DFT results

## Sc-Ni-Hg compound Sc₃Ni₂Hg (#123)
DFT (PBEsol) results
formation energy: -0.5 eV/atom

## Zr-Hf-Ag compound ZrHfAg (#129)
WC results
density of states within about 0.2 eV of the Fermi level: 1.005 states/eV per atom

## WCoP (P-62m)
SOGGA results
formation energy: -0.6 eV/atom

## Fe-Co compound Fe₂Co (#65)
LDA (VWN) results
net magnetic moment: 2.2 μB/atom

## Sr2Ag2HfSe5 (C2/m)
PET-MAD-S 1.6 (machine-learned potential) results
shear modulus (Hill average): 26.67 GPa
Young's modulus (Hill average): 69.17 GPa
Poisson's ratio (Hill average): 0.297
longitudinal speed of sound in a polycrystal: 3.817 km/s
transverse speed of sound in a polycrystal: 2.052 km/s
elastic Debye temperature: 232.4 K

## ZrW₃S₇Se (#156)
hybrid DFT (HSE06) results
calculated band gap: 0.0 eV

## Cd₃SbClI₂ (#6)
DFT (r2SCAN) results
volume: 38 Å³/atom

## Ba4SbI5 (C2/m)
hybrid DFT (HSE06) results
volume: 52 Å³/atom